DFT results

crystal & space group & system & functional & remark & result & lab value \\
\hline
Cs3Ag3As2 & R-3m & - & PET-OMAD-S (machine-learned potential) & without LO-TO splitting & highest zone-center phonon 230 cm-1 & - \\
BaSrBi$_{2}$O$_{2}$Se$_{3}$ & Cm, monoclinic & - & HSE06 & - & volume 25.9 Å³/atom & - \\
Ca$_{3}$N$_{2}$ & P-3m1, trigonal & (10-10) biaxial strain, ε$_{∥}$ = +2.4%, ε$_{⊥}$ = 0 & evGW@r²SCAN & - & calculated band gap 2.78 eV & unstrained Ca3N2 (α, anti-bixbyite, Ia-3): band gap 1.55 eV \\
GdGaAl$_{3}$ & I4mm, tetragonal & - & r2SCAN & - & calculated band gap 0.00 eV & - \\